Simulation summary

Calculations on the reaction OH* + HexSH → C6H13S* + H2O (HexSH = hexanethiol) on a-HfO2 slab with 6.7 surface OH per nm² (1.19 nm² cell) with HSE06-D3(BJ)//r²SCAN+rVV10 (remark: not checked against measurements; one patch of a glass that a learned potential made) yield a ΔEr for forming the adsorbed products from the non-interacting reactants of -1.42 eV, a reaction energy between isolated reactants and isolated products of -0.67 eV and a ΔE_des (gaseous product) of 0.75 eV. With optB88-vdW//rev-vdW-DF2, we obtain for the reaction CH2CCH2* + O* → CH2CCH* + OH* on Ru(10-11) (remark: not checked against measurements) a reaction energy E_rxn, non-interacting separate adsorbates of 0.08 eV. With optB88-vdW//rev-vdW-DF2, we obtain for the reaction Co(acac)2* → Co(CH3C(O)CHC(CH2)O)(acac)* + H* on Al/Co-terminated CoAl(110) (acac: acetylacetonate) (remark: this method puts whole depositions too far uphill; the program warned about an electronic state) a reaction energy E_rxn, non-interacting separate adsorbates of -0.77 eV. Calculations on the reaction MoO2Cl2 → MoO2Cl* + Cl* at a full inhibitor layer of ethanol (bound by EtOH → C2H5O* + H*; 5.1 per nm²) on bare C54-phase TiSi2(001) (1.57 nm² cell) with optB88-vdW//r²SCAN+rVV10 (remark: not checked against measurements; the slab has a lower form) yield a ΔEr for forming the adsorbed products from the non-interacting reactants of -1.29 eV. Calculations on the elementary step cyclo[CH2CH2CH2CH2CHCH]* → cyclo[CH2CH2CH2CHCHCH]* + H* on the Co(0001) surface with rev-vdW-DF2 (remark: not checked against measurements) yield a reaction energy E_rxn, non-interacting separate adsorbates of -0.31 eV. With r²SCAN+rVV10, we obtain for the reaction RuO4 → RuO3* + O* at a full inhibitor layer of benzotriazole (bound by benzotriazole → C6H4N3* + ½ H2; 4.7 per nm²), less one molecule per cell, on clean (111) facet of Cu (1.48 nm² cell) (remark: not checked against measurements; the inhibitors move aside, over an unknown barrier) a ΔEr for forming the adsorbed products from the non-interacting reactants of -2.38 eV. Calculations on the reaction Mo(CO)6 → Mo(CO)5* + CO* at a full inhibitor layer of thiophene (bound by thiophene → C4H4S*; 2.7 per nm²), less one molecule per cell, on bare W(110) (1.48 nm² cell) with optB88-vdW//r²SCAN+rVV10 (remark: not checked against measurements; other bonds change too) yield a ΔEr for forming the adsorbed products from the non-interacting reactants of -3.33 eV. Calculations on the reaction SiH2Cl* + H* → SiH2* + HCl(g) (elimination from an adsorbed fragment; the group's Cl leaves with the other site's H, and its Si atom bonds to that site) at an atom of a step's edge and a top atom bonded to it (C-SiH2Cl and Si-H) on bilayer-stepped 4H-SiC(0001), otherwise H-saturated (2.62 nm² cell) with rev-vdW-DF2//r²SCAN+rVV10 (remark: not checked against measurements; the initial surface has a lower form) yield a reaction energy including product desorption of 2.47 eV and a ΔE(ads. products), pre-desorption reaction energy of 2.24 eV. Calculations on the reaction O-H* + MoOCl4 → O-MoOCl3* + HCl at a full inhibitor layer of acetic acid (bound by AcOH + OH* → C2H3O2* + H2O; 3.4 per nm²) on a-SiO2 slab with 4.1 surface OH per nm² (1.45 nm² cell) with rev-vdW-DF2//r²SCAN+rVV10 (remark: not checked against measurements; one patch of a glass that a learned potential made; the separated products may be too high; the slab has a lower form) yield a reaction energy between isolated reactants and isolated products of 0.68 eV. Calculations on the reaction Si-O + HF → Si-F + H-O of one molecule with one Si-O bond in amorphous SiOₓ with x = 1.5 (modelled as Si44O66) (at one 1.63 Å bond picked as typical, with the attacked Si bonded to 3 O and 1 Si, and the leaving O to 2 Si at an angle of 146° to the bond) with r²SCAN+rVV10 (remark: this method missed its lab check on reaction energies; the glass is a bond-switching model) yield an E(product) − E(empty glass) − E(free molecule) of 0.10 eV. With rev-vdW-DF2, we obtain for the reaction HCOOH* + Cl* → HCOO* + HCl* on Mo(321) (remark: not checked against measurements) a reaction energy E_rxn, non-interacting separate adsorbates of 1.37 eV. Calculations on the etch step (*Ge)2(*GeF)GeF → the surface without it + GeF2(g) (GeF2 leaving, with its neighbour's F; once the site has reacted with 1 F2) on unpassivated Ge(100) surface, p(2×2) reconstruction with buckled dimers (1.28 nm² cell) with rev-vdW-DF2//r²SCAN+rVV10 (remark: not checked against measurements; for the first to leave a perfect terrace; it's only for a move to another site) yield a reaction energy with the adsorbed products as the final state of 1.42 eV. Calculations on the reaction [C2H3O2]* + Mo(C6H6)2 → [C2H3O2]Mo(C6H6)* + C6H6 at a full inhibitor layer of acetic acid (bound by AcOH + NH2* → C2H3O2* + NH3; 4.3 per nm²) on amorphous Si3N4 with 4.3 NH2 and 4.3 NH per nm² (1.16 nm² cell) with rev-vdW-DF2//r²SCAN+rVV10 (remark: not checked against measurements; a structure isn't fully relaxed; its edge-sharing tetrahedra may be unusually reactive; one patch of a glass that a learned potential made; the slab has a lower form) yield a ΔEr for forming the adsorbed products from the non-interacting reactants of 0.05 eV and a reaction energy between isolated reactants and isolated products of 1.38 eV. Calculations on CCHCHCC(a) → CCHCHC(a) + C(a) on the rhodium (211) surface with RPBE//rev-vdW-DF2 (remark: not checked against measurements) yield a reaction energy E_rxn, non-interacting separate adsorbates of -0.21 eV. With rev-vdW-DF2, we obtain for the reaction SiCl(CH3)2* → SiClCH3* + CH3* on Ir(111) (remark: not checked against measurements) a reaction energy E_rxn, non-interacting separate adsorbates of -0.31 eV. Calculations on SiCl2OC(CH3)(CHC(CH3)(O))* → acac* + SiCl2* on the Si-terminated IrSi(011) surface (b < a < c) (acac: acetylacetonate) with r²SCAN+rVV10//rev-vdW-DF2 (remark: not checked against measurements) yield a reaction energy E_rxn, non-interacting separate adsorbates of -0.30 eV. With rev-vdW-DF2, we obtain for *HCHO → *CH2 + *O on NiSi2(111) (Si-terminated) (remark: not checked against measurements) a reaction energy E_rxn, non-interacting separate adsorbates of 0.13 eV. Calculations on the reaction CH2OH* → CH2* + OH* on Pt(111) with r²SCAN+rVV10//rev-vdW-DF2 (remark: not checked against measurements) yield a reaction energy E_rxn, non-interacting separate adsorbates of 0.42 eV. With RPBE//rev-vdW-DF2, we obtain for the reaction CH3C(CH3)NCH* → CH3C(CH3)NC* + H* on Ni/Si-terminated NiSi(111) (remark: not checked against measurements) a reaction energy E_rxn, non-interacting separate adsorbates of 0.31 eV. Calculations on the reaction Mg(C5H5)2(g) + NH2* → NH(MgC5H5)* + C5H6(g) (exchange with a surface group; the two bonds swap partners) at a surface Ga atom on otherwise H-covered Al0.25Ga0.75N(0001) (H on three top atoms in four, a neighbouring Ga bears H, 1.04 nm² cell) with HSE06-D3(BJ)//r²SCAN+rVV10 (remark: not checked against measurements; one random arrangement of the alloy; the surface rearranged as it relaxed) yield an energy of the separated products relative to the separated reactants of 0.03 eV, a reaction energy from separated reactants to adsorbed products, before desorption of -0.58 eV and a desorption energy of the volatile product of 0.62 eV. Calculations on the elementary step HCN* → CH* + N* over the nitrogen-terminated (10-11) facet of ε-phase TaN with optB88-vdW//rev-vdW-DF2 (remark: not checked against measurements) yield a reaction energy E_rxn, non-interacting separate adsorbates of -0.52 eV. Calculations on the ligand transfer O* + SF4 → O-SF3* + F*, which hands F to a top Y atom (originally bonded to 5 O) on clean (111) surface of bixbyite Y2O3 (1.94 nm² cell) with rev-vdW-DF2//r²SCAN+rVV10 (remark: not checked against measurements; the ligand ends on another atom) yield a ΔE_rxn (separated reactants → product, most favourable site found) of -3.71 eV. Calculations on the surface reaction Ti(CH3CH(CH2)CH3)(CH3)Cl2(ads) → Ti(CH3C(CH2)CH3)(CH3)Cl2(ads) + H(ads) on Al-terminated Al3Ti(110) with r²SCAN+rVV10//rev-vdW-DF2 (remark: this method puts whole depositions too far uphill) yield a reaction energy E_rxn, non-interacting separate adsorbates of 0.44 eV. With r²SCAN+rVV10//rev-vdW-DF2, we obtain for the reaction TiI4* + Si* → TiI3* + SiI* on Si-terminated TiSi(210) (axes b < c < a) (remark: this method puts whole depositions too far uphill) a reaction energy E_rxn, non-interacting separate adsorbates of 0.02 eV.